Within N12, an aluminum dopant on a chromium site in hexagonal Cr2N (1 in 18) is found to have a N(E) within ~0.4 eV of E_F of 1.050 states/eV per atom.
CaYSn2 (space group P4/mmm) was studied in r2SCAN, where its lattice constant a equals 3.511 angstrom and its cell length c equals 8.852 angstrom.